{"formula": "TaWC", "sg": "P3m1", "xc": "PW91", "density of states within about 0.2 eV of the Fermi level [states/eV per atom]": 0.338, "mean Fermi velocity [10⁵ m/s]": 6.560}
{"formula": "Sn₄S₄SeTe₃", "sg": "Pm", "xc": "r²SCAN+D3(BJ)", "density [g/cm³]": 5.170, "mean distance to the nearest neighbour [Å]": 2.560, "lattice constant a [Å]": 6.694, "lattice constant b [Å]": 4.097, "lattice constant c [Å]": 12.47, "β of the conventional cell [°]": 90.36}